First-principles data

Within r²SCAN, Hf<sub>2</sub>NiP<sub>2</sub> (P6<sub>3</sub>/mmc) is found to have a wavelength at the reflectance minimum of 400 nm and a reflectance at the dip of 41 %.
Within r²SCAN, ScMg<sub>3</sub>Ag<sub>2</sub> (P6<sub>3</sub>/mmc) is found to have a wavelength at the reflectance minimum of 590 nm and a reflectance at the dip of 48 %.
Within r²SCAN, La<sub>3</sub>RhPdPtSn<sub>3</sub> (P-6) is found to have a wavelength at the reflectance minimum of 390 nm and a reflectance at the dip of 43 %.
La<sub>2</sub>Pt<sub>4</sub>Ge<sub>3</sub>P (Pm) was studied in r²SCAN, where its wavelength at the reflectance minimum equals 550 nm and its reflectance at the dip equals 39 %.